orthorhombic TiCrMn(001) slab [Amm2, orthorhombic]
functional: r2SCAN
surface energy: 2.20 J/m²

triclinic Cs2Li2SiO4(100) slab [P-1, triclinic]
functional: r2SCAN
surface energy: 0.35 J/m²

orthorhombic Y3Cu(021) slab [Pnma, orthorhombic]
functional: r2SCAN
surface energy: 1.14 J/m²

CaMg2Sb2 [P-3m1], (0001) surface
functional: r2SCAN
surface energy: 0.57 J/m²